Simulation summary

crystal, symmetry, method, result
K2RuTaO6, Fm-3m, DFT (r2SCAN), density ρ 6.21 g/cm3; formation energy ΔEcp relative to the most competing phases 13 meV atom⁻¹; E_coh per atom 5.46 eV/atom
FeGa2O4, P21/m, r²SCAN+U, density ρ 4.68 g/cm3; formation energy ΔEcp relative to the most competing phases 67 meV atom⁻¹
Cs1 F5 Ni2 O1, No. 119, r²SCAN+U, density ρ 4.62 g/cm3; formation energy ΔEcp relative to the most competing phases 179 meV atom⁻¹; electronic density of states at the Fermi level N(EF) 0.03 per eV per atom
Nb1 Se1 Te1, No. 12, r²SCAN+D4, density ρ 6.74 g/cm3; formation energy ΔEcp relative to the most competing phases 38 meV atom⁻¹; electronic density of states at the Fermi level N(EF) 0.59 per eV per atom